Calculated properties

## monoclinic GaAlTe2 (space group Cm)
DD-r2SCANH results
theoretical band-gap energy: 1.66 eV

## monoclinic Ca2GeS3 (space group C2/c)
HSE03 results
theoretical direct gap Eg,dir: 2.783 eV
median energy of optical transitions: 5.401 eV

## trigonal TaCs2Cl6 (space group P-3m1)
MACE-MPA-0 (machine-learned potential) results
heat of formation: -1.80 eV atom⁻¹
experiment: TaCs2Cl6 (Fm-3m): formation enthalpy = -1711 kJ/mol (single crystal, 298 K)

## orthorhombic NaSbTe2 (space group Amm2), ordered P1 structure with 50% unlike-atom pairs
LAK results
remark: doubtful: it includes the strain energy of another functional's geometry
E − E(C2/c ordering): 44.29 meV per atom

## orthorhombic MgK2I4 (space group Cmmm)
PET-OMAD-S+D3(BJ) (machine-learned potential) results
lowest zone-centre optic mode frequency (negative when imaginary): 40.67 1/cm

## Pd4AgAu2 (space group C2/m)
PET-OMat-S (machine-learned potential) results
speed of sound (shear waves, polycrystal): 1.619 km s⁻¹
elastic Debye temperature θD: 214.6 K

## monoclinic MgSb4 (space group P21/c)
DFT (PBEsol) results
mean atomic volume: 30.9 Å^3/atom

## tetragonal Al4Pd3AgCa2 (space group P-4m2)
DFT (LDA) results
DOS within ~0.2 eV of EF: 0.552 states/eV per atom